Formula; Space group; Case; Method; out-of-plane strain normal to (0001) [%]
Co11Pd3; P3m1; +1.2% biaxial strain in the (0001) plane; PBEsol; -0.759
C3W2Zr2; R3m, no. 160; +0.5% (0001) biaxial strain; r²SCAN; -0.385
Pb4Se5Sn; R-3m, no. 166; -1% (0001) biaxial strain; PBEsol; 1.076
GeSi3; R3m; -1.5% biaxial strain in the (0001) plane; PBEsol; 0.667
CuAlTi2O6; R3; -1.5% biaxial strain in the (0001) plane; r²SCAN; 1.197
BeZnSeTe; P3m1; +0.75% biaxial strain in the (0001) plane; PBE; -0.305
24R-CSi; R3m, no. 160; +1.2% (0001) biaxial strain; LDA; -0.248
6H-ZnS; P63mc; +1.6% biaxial strain in the (0001) plane; PBEsol; -1.019